DFT results

* Mg2InSbN4 (Pmn2_1, no. 31): r²SCAN me* 0.18 m_0
* thortveitite-type calcium pyroarsenate: HSE06 with spin-orbit coupling where it matters, over all directions me* 0.52 m_0